## Sn3PtS8 (R-3m, No. 166), neutral antisite Pt on the S sublattice (next to 3 Sn), 24 atoms/cell
HSE06+D3(BJ) results
calculated widest gap near the Fermi level: 1.218 eV
calculated gap between filled and empty levels: 1.218 eV

## CoNiAs (F-43m, No. 216), (110)-oriented surface, 5.7 Å thick
r2SCAN meta-GGA results
density of states within about 0.2 eV of the Fermi level: 0.642 states/eV per atom